According to PBEsol, W2GeSiO8 [Pmmm] has a density of states within about 0.4 eV of the Fermi energy of 0.296 states/eV per atom.
At the r2SCAN level, W3VS4Te4 [Pm, no. 6] shows a density of states within about 0.4 eV of the Fermi energy of 0.341 states/eV per atom.
At the PBE+D3(BJ) level, Nb3WSe8 [Imm2] (remark: doubtful) shows a density of states within about 0.4 eV of the Fermi energy of 0.591 states/eV per atom.
According to PBEsol, Ta5NbN6 (tantalum niobium nitride) [Imm2, no. 44] (+1.6% biaxial strain in the (001) plane) has a density of states within about 0.4 eV of the Fermi energy of 0.129 states/eV per atom.
At the PBEsol level, InAg3O2 (indium silver oxide) [Cmme, no. 67] (at 2 GPa) shows a density of states within about 0.4 eV of the Fermi energy of 0.176 states/eV per atom.
At the LAK level, Nb2RuIrO8 (niobium ruthenium iridium oxide) [Cmmm, no. 65] shows a density of states within about 0.4 eV of the Fermi energy of 0.277 states/eV per atom, a spin polarization around the Fermi energy of -36.54 % and a maximum local spin moment of 0.922 Bohr magnetons.
According to PBEsol, Fe2PtNi intermetallic [Pmm2, no. 25] has a density of states within about 0.4 eV of the Fermi energy of 0.871 states/eV per atom, a spin polarization around the Fermi energy of -33.94 % and a maximum local spin moment of 2.765 Bohr magnetons.
According to PBE, ZnTiH6 (zinc titanium hydride) [Imma, no. 74] has a density of states within about 0.4 eV of the Fermi energy of 0.296 states/eV per atom, a spin polarization around the Fermi energy of 10.58 % and a maximum local spin moment of 0.497 Bohr magnetons.
According to PBEsol, Pb6O (lead oxide) [P-31c, no. 163] (-3% biaxial strain in the (0001) plane, other dimensions held) has a density of states within about 0.4 eV of the Fermi energy of 0.432 states/eV per atom and a ⟨σ∥⟩ (tension positive) of -4.051 GPa.
At the LDA level, Y3Pt4 intermetallic [R-3, no. 148] shows a density of states within about 0.4 eV of the Fermi energy of 0.426 states/eV per atom.
According to PBEsol, Co3NiSi8 (cobalt nickel silicide) [Pmmm, no. 47] (+3% uniaxial strain along [100]) has a density of states within about 0.4 eV of the Fermi energy of 0.284 states/eV per atom.
At the PBEsol level, TiMo4Cr3N8 (titanium molybdenum chromium nitride) [P3m1, no. 156] shows a density of states within about 0.4 eV of the Fermi energy of 0.542 states/eV per atom.
At the PBEsol level, CoNi4Si10 [R-3m] (-2.25% uniaxial strain along [0001]) shows a density of states within about 0.4 eV of the Fermi energy of 0.229 states/eV per atom, a strain energy Es of 5.559 meV/atom and a uniaxial stress (tension positive) of -6.206 GPa.
According to r2SCAN, Ti5Nb2N7 (titanium niobium nitride) [C2/m, no. 12] has a density of states within about 0.4 eV of the Fermi energy of 0.427 states/eV per atom.
According to PBEsol, Pb3SnRu2O9 (lead tin ruthenium oxide) [P4/mmm, no. 123] (+2% biaxial strain in the (100) plane, other dimensions held) has a density of states within about 0.4 eV of the Fermi energy of 0.378 states/eV per atom, a spin polarization around the Fermi energy of -15.88 %, a maximum local spin moment of 1.023 Bohr magnetons, a strain energy Es of 12.37 meV/atom and a ⟨σ∥⟩ (tension positive) of 7.449 GPa.
According to PBEsol, hexagonal FeGe [P6/mmm, no. 191] (spins ferromagnetic) has a density of states within about 0.4 eV of the Fermi energy of 0.855 states/eV per atom, a spin polarization around the Fermi energy of -49.14 % and a maximum local spin moment of 1.417 Bohr magnetons. Measurements on FeGe (hexagonal, P6/mmm) find an ordered moment of 1.7 μB (for Fe, neutron diffraction).